DFT results

tetragonal FrNa2AsS4 in #121 by r2SCAN+rVV10 -> ΔE(VB1–VB2) 0.00 eV
triclinic PbAuO2 in #2 by r²SCAN -> ΔE(VB1–VB2) 0.78 eV
orthorhombic Cs2LiSrCl5 in #36 by r2SCAN+rVV10 -> ΔE(VB1–VB2) 0.00 eV
orthorhombic Ag3Cl2F in #36 by r²SCAN -> ΔE(VB1–VB2) 0.00 eV